Simulation summary

crystal, space group, system, method, remark, result
C₂H₂* + O* → CHC* + OH* on Mo(111), -, -, RPBE//rev-vdW-DF2, not checked against measurements, reaction energy (each species adsorbed separately) 0.05 eV
wurtzite AlN, P63mc, "Si on N's site, net spin 3 μB at charge +2 and 2 μB at charge +1", HSE, the spin is unsure; such values missed their lab check, "relaxation energy (charge +2, from the geometry of charge +1) 0.71 eV; Huang Rhys factor (charge +2, from the geometry of charge +1) 13; effective phonon energy (charge +2, along the +2/+1 configuration coordinate) 45 meV; relaxation energy (charge +1, from the geometry of charge +2) 0.75 eV; Huang Rhys factor (charge +1, from the geometry of charge +2) 14; effective phonon energy (charge +1, along the +2/+1 configuration coordinate) 46 meV"
amorphous-state GaF₃, -, "reaction Ga* + F* + SiCl4(g) → GaCl* + SiFCl3(g) at a top Ga atom (originally bonded to 5 F), cell area 1.39 nm²", rev-vdW-DF2//r2SCAN+rVV10, not checked against measurements; one site of one small amorphous model, reaction energy of the ligand's uptake -0.86 eV
gas-phase dissociation GaMe2(SiH3) → GaMe2 + SiH3, -, -, r2SCAN-D4//ωB97X-D3(BJ), not checked against measurements, bond dissociation energy at 0 K 2.78 eV
dissociation of adsorbed NHN into adsorbed N₂ and H on the Hf/N-terminated HfN(100) surface, -, -, harmonic transition-state theory on optB88-vdW//rev-vdW-DF2, the same calculation in rev-vdW-DF2 missed its lab check on barriers; the program warned about an electronic state, "log10 of the forward rate constant in s⁻¹ (200 °C) 5.2; log10 of the forward rate constant in s⁻¹ (300 °C) 6.6; log10 of the forward rate constant in s⁻¹ (400 °C) 7.5; log10 of the backward rate constant in s⁻¹ (300 °C, per site at unit coverages) 1.1"
aqueous [CrF2(H2O)3], -, "square pyramidal, quintet", ωB97M-V/SMD//B3LYP-D4 with no outer waters, -, Wiberg bond order from Cr to F 0.37; lowest Wiberg bond order from Cr to water 0.10; highest Wiberg bond order from Cr to water 0.24
gaseous BCl2(NHtBu), -, name: (tert-butylamino)dichloroborane, ωB97M-V without VV10//ωB97X-D3(BJ), -, dipole moment 3.22 D
cobalt disilicide, Fm3̄m, Si_Co center, PBEsol + dilute-defect thermodynamics, not checked against measurements, effective formation energy at low temperature (stoichiometric crystal) 0.51 eV
gas-phase dissociative ionization e⁻ + HNEt2 → CH3CH2NHCH2 + CH3⁺ + 2 e⁻, -, parent molecule: diethylamine, CCSD(T)//ωB97X-D3(BJ), -, thermochemical threshold energy at 0 K 13.28 eV
α-Al2O3, R-3c, "Mg on Al's site next to interstitial H, charge +2, spin 1, about C1 symmetry, nucleus: Mg with 6 O at 1.89 to 2.18 Å, part of the defect, 3.32 Å from the atom with the most spin", HSE, -, quadrupole coupling eQVzz/h of ²⁵Mg 12.1 MHz; field-gradient asymmetry η 0.21; net spin on the atom (in its Voronoi cell) -0.001 electrons
elementary step WO(OH)* + * → WO₂* + H* on tetragonal WSi₂(112) with Si termination, -, -, r2SCAN+rVV10//rev-vdW-DF2, this method puts whole depositions too far uphill; the surface itself rearranges, reaction energy (each species adsorbed separately) -0.65 eV
V_O near the a-HfO₂/a-InGa₃Zn₂O₈ interface, -, "site in the amorphous HfO₂ film, 1.0 Å off interface 1, CN = 3 (Hf)", HSE, one site in one model; one charge is only metastable; includes a wider rearrangement of the stack; a lower structure may be missing; this method missed its lab check, transition level above valence band of amorphous HfO2 (+2/0) 4.01 eV; transition level below conduction band of amorphous HfO2 (+2/0) 1.54 eV